formula & symmetry & functional & result \\
\hline
SrIrAl$_{3}$ intermetallic & I4mm & DFT-r2SCAN & theoretical density 5.81 g/cc; cohesive energy E$_{c}$ 4.49 eV atom⁻¹; DOS at E$_{F}$ 0.541 per eV per atom \\
RbTa(PO4)2 & C2/m & r2SCAN+rVV10 & magnetic moment 0.0 Bohr magnetons per atom \\
copper zinc germanide CuZnGe & F$\bar{4}$3m & DFT-PBEsol & volume per atom 15 Å³ per atom \\
CaMgTl$_{2}$ intermetallic & Fm$\bar{3}$m & DFT-PBEsol & computed VBM–CBM gap 0.0 eV \\
NbGaAl$_{2}$ intermetallic & I4/mmm & DFT-r2SCAN & formation energy per atom -0.5 eV atom⁻¹ \\
BiRe3O12 & P63/m & DFT-HSE06 & computed minimum vertical gap between the valence and conduction bands 4.81 eV \\
thallium strontium niobium oxide TlSr$_{2}$NbO$_{6}$ & R$\bar{3}$ & DFT-HSE06 & formation energy per atom -2.4 eV atom⁻¹ \\
RuSn2 & I4/mcm & r2SCAN+rVV10 & magnetic moment 0.0 Bohr magnetons per atom \\
H3 Rb2 S3 Tl1 & Cm & DFT-HSE06 & ΔE vs. competing phases 10 meV per atom \\
rubidium strontium bismuth oxide RbSrBiO$_{3}$ & P3 & DD-r2SCANH with spin-orbit coupling & computed VBM–CBM gap 5.2 eV \\
barium niobium vanadium oxide BaNbVO$_{6}$ & Pc & DFT-r2SCAN & maximum electromechanical coupling coefficient k_t² 16.2 %; highest longitudinal piezoelectric charge constant 33.4 pC/N; largest e$_{33}$ over all crystal orientations 1.58 C/m2; maximum e$_{31}$,f 1.69 C/m2; maximum longitudinal piezoelectric voltage coefficient 193.7 mV m/N; maximum energy harvesting figure of merit e$_{31}$,f²/ε 19.8 GPa \\
titanium arsenide TiAs & P6$_{3}$/mmc & rev-vdW-DF2 & volume per atom 17 Å³ per atom \\
zirconium iron aluminum germanide Zr$_{3}$FeAl$_{3}$Ge$_{2}$ & P$\bar{6}$2m & DFT-r2SCAN & maximum local magnetic moment 1.52 μ_B; volume magnetization μ$_{0M}$ 0.00 T; Fermi-level spin polarization magnitude 0.0 %; energy change from FM to the most stable non-FM ordering -17.1 meV per magnetic atom \\
KBi & P4/mmm & DFT-r2SCAN & width of the transparency window above the lowest plasmon 0.00 eV; hyperbolic bandwidth 1.55 eV; chroma C* 1; L* colour parameter 79; color coordinate a* -1; CIELAB yellow-blue coordinate b* 0.00 \\
Ti3Fe4Zn & Im-3m & DFT-r2SCAN & computed VBM–CBM gap 0.0 eV \\
double perovskite Ca$_{2}$TiSiO$_{6}$ & - & DFT-HSE06 & computed minimum vertical gap between the valence and conduction bands 4.08 eV \\
zinc indium gallium oxide Zn$_{4}$InGaO$_{7}$ & P6$_{3}$/mmc & an independent-particle absorption spectrum (r2SCAN+rVV10, shifted to HSE06's gap) & optical anisotropy Δn (589 nm) 0.007; refractive index at a wavelength of 589 nm 1.99; computed offset of the absorption edge above E$_{g}$ 0.05 eV \\
strontium palladium carbide Sr$_{2}$PdC$_{3}$ & P2/m & DFT-r2SCAN & magnetic moment 0.0 Bohr magnetons per atom \\
thallium cadmium selenide Tl$_{2}$CdSe$_{2}$ & Ibam & r2SCAN+rVV10 & theoretical density 7.44 g/cc; ΔE vs. competing phases 56 meV per atom; cohesive energy E$_{c}$ 2.78 eV atom⁻¹ \\
BaCaF6 & P2/m & r2SCAN+rVV10 & formation energy per atom -3.1 eV atom⁻¹ \\
In2 K2 S4 Si1 & P2$_{1}$ & DFT-r2SCAN & computed Kane energy parameter of the lowest vertical band-to-band transition 0.63 eV \\
Y$_{2}$PdCd intermetallic & Fm$\bar{3}$m & DFT-PBEsol & volume per atom 23 Å³ per atom \\
cesium rhodium selenide CsRhSe$_{2}$ & R$\bar{3}$m & r2SCAN+rVV10 & volume per atom 25 Å³ per atom \\
scandium nickel phosphide ScNiP & F$\bar{4}$3m & DFT-r2SCAN & formation energy per atom -1.1 eV atom⁻¹ \\